Calculated properties

According to GW (G0W0@HSE06), CaSrZr2O6 (I-42m, tetragonal) (at 4 GPa) has a calculated E_g^dir of 6.066 eV. According to HSE06+D3, C7H16F3NO3S (P-1) (at 2 GPa) has a calculated E_g^dir of 8.340 eV. According to r²SCAN0, vacancy-ordered double perovskite Rb2SeBr6 (Fm-3m) (at 2 GPa) has a calculated E_g^dir of 3.480 eV. At the HISS+SOC level, Sn5SSe9 (P3m1, trigonal) shows a calculated E_g^dir of 1.769 eV.